compound & space group & case & functional & remark & result \\
\hline
gaseous RhClBr & - & name: bromochlororhodium & CCSD(T)//ωB97X-D3(BJ) & not checked against measurements & vertical IP 9.90 eV; EA_v 3.39 eV; adiabatic electron affinity 3.47 eV; negative-ion vertical detachment energy 3.59 eV \\
a-InGaZnO (In:Ga:Zn = 1:4:1) & - & O atom (bonded to 2 In and 2 Zn; to 2 In and 1 Zn without the defect; 2.79 Å from the defect) at interstitial H (charge -1; as H on metal; nearest metals Ga at 1.6 Å, Zn at 2.5 Å, Ga at 2.7 Å, In at 2.9 Å and In at 3.3 Å) & r²SCAN & not checked against measurements; a learned potential made the glass; usually not the lowest form at this charge; without the cell's charged background, about 0.2 eV higher per unit of positive charge; with the core hole its sign may differ & O 1s XPS binding energy shift (initial-state approximation) referenced to the mean of all O sites in the defect-free film 0.08 eV; initial-state O 1s core-level binding energy shift relative to the same atom in the defect-free structure 0.07 eV \\
H-covered Si(001)-2×1 with unrebonded SB steps & - & reaction Si3H8(g) + H* → Si2H5* + SiH4(g) (exchange with a surface group; the molecule's Si atom gives one of its own H atoms to the leaving group, and takes the surface's) at a surface Si atom at a step's edge, 4.73 nm² slab cell & ωB97M-V//r²SCAN+rVV10 with a CCSD(T) cluster correction & not checked against measurements & ΔE‡ (from the adsorbed state) 1.75 eV; E$_{TS}$ relative to separated reactants 1.26 eV; barrier for the back reaction of the adsorbed products 1.79 eV; energetic span δE, max(E$_{j}$ − E$_{i}$) with state j after state i, desorption included 1.75 eV \\
CaPtAl & Pnma & DFT-r2SCAN optimised structure, b$_{0}$ < a$_{0}$ < c$_{0}$ & PBEsol + Boltzmann transport with a constant mean free path & not checked against measurements & transverse orbital magnetoresistance ratio averaged over three axes for field times mean free path of 100 T nm 3.1 %; transverse orbital magnetoresistance ratio averaged over three axes for field times mean free path of 1000 T nm 72 %; orbital magnetoresistance with field parallel to current (average of three axes, B times mean free path = 100 T nm) 1.7 %; orbital magnetoresistance with field parallel to current (average of three axes, B times mean free path = 1000 T nm) 31 % \\
Ru(0001) slab with an ordered (2×2) overlayer of O adatoms in threefold hcp positions (¼ monolayer) & - & C atom (bonded to 3 H and N; one of 3 alike) of intact adsorbed AlH3(NMe3), surface coverage 0.99 nm⁻² & RPBE ΔSCF on r²SCAN+rVV10 geometries & its lab check passed, but had no case like this; at best metastable, as a reacted form is lower; the hole is probably overscreened in this small cell & E$_{B}$(C 1s) (E$_{F}$ = 0, calibrated to one experimental line) 285.86 eV \\
TiSi$_{2}$(001) (Strukturbericht C54, clean surface) & - & Si atom (bonded to 4 F, and to Si of the surface) of intact adsorbed SiF4, surface coverage 0.64 nm⁻² & PBEsol ΔSCF on r²SCAN+rVV10 geometries & not checked against measurements; the thin slab distorts; the surface is metastable, as it has a lower form; a bond of the surface opens & XPS chemical shift of Si 2p3/2 vs. Si bonded to 4 F in SiF$_{4}$(g) (adsorbate-free surface work function added) -5.10 eV \\
Pd(111)/wz-Al$_{0.67}$Sc$_{0.33}$N(0001)/Pd(111) heterostructure under short-circuit conditions & - & abrupt-interface single-domain slab with 8 cation planes, minority cations forming ordered zigzag chains, film lattice imposed in plane on fcc Pd, polarization directed toward higher plane numbers & r²SCAN+rVV10 & not checked against measurements & average cation charge from Bader analysis in cation layer 1 2.22 e; average cation charge from Bader analysis in cation layer 2 2.23 e; average cation charge from Bader analysis in cation layer 3 2.23 e; average cation charge from Bader analysis in cation layer 4 2.23 e; average cation charge from Bader analysis in cation layer 5 2.23 e; average cation charge from Bader analysis in cation layer 6 2.23 e \\
gas-phase reaction SeMe(OH) → SeMe + OH & - & - & ωB97M-V//PBE0-D3(BJ) & not checked against measurements & bond dissociation enthalpy, ΔH_298 263.2 kJ/mol; reaction Gibbs energy, Δ$_{r}$G, at T = 298 K and p = 1 bar 223 kJ/mol; reaction Gibbs energy, Δ$_{r}$G, at T = 500 K and p = 1 bar 195 kJ/mol; reaction Gibbs energy, Δ$_{r}$G, at T = 700 K and p = 1 bar 168 kJ/mol \\